Task: estimate the vdW-DF-cx result for tetragonal In2Ir2La(100) surface (#139) (film 4.3 angstroms in thickness).
Answer: density of states within about 0.2 eV of the Fermi level 0.535 states/eV per atom

Task: estimate the N12 result for orthorhombic Ti3SiC(001) surface (#62) (film 11.8 angstroms in thickness).
Answer: density of states within about 0.2 eV of the Fermi level 0.906 states/eV per atom

Task: estimate the DFT-HSE06 result for orthorhombic FeTiSi(010) surface (#62) (film 3.9 angstroms in thickness).
Answer: density of states within about 0.2 eV of the Fermi level 0.557 states/eV per atom

Q: What does DFT-r2SCAN give for tetragonal InRh2Np2 (#127)?
A: The density of states within about 0.2 eV of the Fermi level is 1.316 states/eV per atom, the spin polarisation near the Fermi level is 60.00 % and the largest spin moment on one atom is 3.521 μB.